Computed values

Compound & Space group & Theory & Result \\
\hline
Ba2Pt4In3Ge & No. 115 & r2SCAN & interband part of Im ε(ω) at a photon energy of 0.5 eV 72; interband part of Im ε(ω) at a photon energy of 0.75 eV 38; interband part of Im ε(ω) at a photon energy of 1 eV 42; interband part of Im ε(ω) at a photon energy of 1.25 eV 33; interband part of Im ε(ω) at a photon energy of 1.5 eV 22; interband part of Im ε(ω) at a photon energy of 2 eV 14 \\
CoNi3Al4 & No. 123 & r2SCAN & interband part of Im ε(ω) at a photon energy of 0.5 eV 66; interband part of Im ε(ω) at a photon energy of 0.75 eV 28; interband part of Im ε(ω) at a photon energy of 1 eV 8.5; interband part of Im ε(ω) at a photon energy of 1.25 eV 7.5; interband part of Im ε(ω) at a photon energy of 1.5 eV 8.6; interband part of Im ε(ω) at a photon energy of 2 eV 8.0 \\
Sr3Ga2Al4 & No. 12 & r2SCAN & interband part of Im ε(ω) at a photon energy of 3 eV 14; interband part of Im ε(ω) at a photon energy of 5 eV 4.1 \\
Sc6Ir2Ga & No. 71 & r2SCAN & interband part of Im ε(ω) at a photon energy of 0.5 eV 60; interband part of Im ε(ω) at a photon energy of 0.75 eV 42; interband part of Im ε(ω) at a photon energy of 1 eV 40; interband part of Im ε(ω) at a photon energy of 1.25 eV 34; interband part of Im ε(ω) at a photon energy of 1.5 eV 26; interband part of Im ε(ω) at a photon energy of 2 eV 18 \\
Ba2Pd3Sn & No. 166 & r2SCAN & interband part of Im ε(ω) at a photon energy of 0.5 eV 31; interband part of Im ε(ω) at a photon energy of 0.75 eV 35; interband part of Im ε(ω) at a photon energy of 1 eV 27; interband part of Im ε(ω) at a photon energy of 1.25 eV 25; interband part of Im ε(ω) at a photon energy of 1.5 eV 16; interband part of Im ε(ω) at a photon energy of 2 eV 10 \\
ScRuPdIn & No. 216 & r2SCAN & interband part of Im ε(ω) at a photon energy of 0.5 eV 63; interband part of Im ε(ω) at a photon energy of 0.75 eV 59; interband part of Im ε(ω) at a photon energy of 1 eV 44; interband part of Im ε(ω) at a photon energy of 1.25 eV 29; interband part of Im ε(ω) at a photon energy of 1.5 eV 21; interband part of Im ε(ω) at a photon energy of 2 eV 14 \\
SrCu4As3 & No. 123 & r2SCAN & interband part of Im ε(ω) at a photon energy of 3 eV 11; interband part of Im ε(ω) at a photon energy of 5 eV 8.0 \\
BaMg10Zn2 & Fmmm & r2SCAN & interband part of Im ε(ω) at a photon energy of 3 eV 5.5; interband part of Im ε(ω) at a photon energy of 5 eV 1.3 \\